When C<sub>10</sub>H<sub>2</sub>F<sub>4</sub>O<sub>2</sub>S (No. 2) is calculated with r2SCAN+D3(BJ), the lowest zone-center optical phonon frequency (negative if imaginary) is 45.18 1/cm.
When C<sub>26</sub>H<sub>16</sub> (No. 2) (external pressure of 0.5 GPa) is calculated with r2SCAN+D3(BJ), the lowest zone-center optical phonon frequency (negative if imaginary) is 52.70 1/cm.
When In<sub>2</sub>BaO<sub>4</sub> (No. 139) is calculated with rev-vdW-DF2, the lowest zone-center optical phonon frequency (negative if imaginary) is 36.27 1/cm.
When WCdMg<sub>3</sub>O<sub>6</sub> (No. 160) is calculated with PET-OMat-S (machine-learned potential), the lowest zone-center optical phonon frequency (negative if imaginary) is 44.83 1/cm.
When TaRu8 (I4/mmm) is calculated with SevenNet-0 (machine-learned potential), the lowest zone-center optical phonon frequency (negative if imaginary) is -114.0 1/cm.
We ran PET-OMAD-S (machine-learned potential) on NbMoHf (No. 129) and found that its lowest zone-center optical phonon frequency (negative if imaginary) is 51.53 1/cm.
We ran SevenNet-l3i5 (machine-learned potential) on Cu<sub>3</sub>Mn (No. 221) (remark: not the ground state) and found that its lowest zone-center optical phonon frequency (negative if imaginary) is 165.4 1/cm.
When AgAl6Sn (P4/mmm) is calculated with PET-MAD-S 1.6 (machine-learned potential), the lowest zone-center optical phonon frequency (negative if imaginary) is 57.47 1/cm.
We ran PBEsol on Sc4RuAu2Ga (R-3m) and found that its lowest zone-center optical phonon frequency (negative if imaginary) is 49.96 1/cm.
We ran MACE-MPA-0 (machine-learned potential) on BaCuAs (I41md) and found that its lowest zone-center optical phonon frequency (negative if imaginary) is 60.71 1/cm.
We ran SOGGA on ordered Al<sub>2</sub>CS<sub>0.5</sub>Se<sub>0.5</sub> (No. 82) and found that its lowest zone-center optical phonon frequency (negative if imaginary) is 152.9 1/cm.
We ran BEEF-vdW on NiCuAl2 (P4/mmm) and found that its lowest zone-center optical phonon frequency (negative if imaginary) is 145.2 1/cm.